## aminated (001) surface of monoclinic HfO2 with bridging NH2 and OH densities of 3.8 and 3.8 nm⁻², respectively, reaction N-H* + Ru(tmm)(CO)3 → N-Ru(CO)3(tmm·H)* (Ru(tmm)(CO)3 = tricarbonyl(trimethylenemethane)ruthenium), supercell area of 1.06 nm²
ωB97M-V//r2SCAN+rVV10 results
remark: r2SCAN+rVV10 missed its lab check on barriers; a lower, reacted state exists; the slab has a lower form
activation energy Ea referenced to the adsorbed state: 1.82 eV

## bare TiN(100), full inhibitor layer of benzaldehyde (bound by benzaldehyde → benzaldehyde*), 1.78 nm² cell, 2.2 molecules per nm²
r2SCAN+rVV10 results
remark: some of the full layer's molecules are radicals
diameter of the largest gap after removing the most weakly bound molecule: 6.0 Å
θ_vdW: 0.89
largest opening diameter: 1.1 Å
mean z_top of the molecules above the surface: 3.6 Å